{"compound": "wurtzite cadmium sulfide", "system": "Mg incorporated on the Cd sublattice (Mg(Cd))", "method": "DD-RSH-CAM", "remark": "a charge may not be stable", "trap level Et − Ev (2+/0) [eV]": 0.10, "trap depth Ec − Et (2+/0) [eV]": 2.71}
{"compound": "Pca21-phase Hf0.5Zr0.5O2 doped with 12.5% La and 6.25% Ce (cation-site basis) and containing 3.12% compensating O vacancies (O-site basis)", "system": "fully relaxed, single Hf13Zr13La4Ce2O62 SQS", "method": "r²SCAN", "remark": "not checked against measurements; the polar phase is strongly distorted", "tr(ε∞)/3": 4.93}
{"compound": "argutite (germanium dioxide)", "system": "N incorporated on the O sublattice next to the H interstitial (N(O)–H(i)), charge +1, spin 1/2, about Cs symmetry, nucleus: H with 1 O at 0.99 Å, part of the defect, 2.85 Å from the atom with the most spin", "method": "PBEsol on HSE06 geometries", "isotropic component of the ¹H hyperfine tensor [MHz]": 1.02, "T(¹H) (A∥ = A_iso + 2T) [MHz]": 2.59, "Voronoi atomic spin population ρ [electrons]": 0.000}
{"compound": "gas-phase ion-pair formation e⁻ + MoMeCl2 → MoMeCl⁺ + Cl⁻ + e⁻", "method": "B2GP-PLYP-D3(BJ)//ωB97X-D3(BJ)", "remark": "not checked against measurements", "thermochemical threshold at 0 K [eV]": 8.61}